formula & space group & method & alloy formation enthalpy from the Amm2 parent compounds InAl$_{3}$As$_{4}$ and InGa$_{3}$As$_{4}$ [meV/atom] \\
\hline
Ga$_{2}$AlInAs$_{4}$ & #38 & GGA-PBEsol & 2.855 \\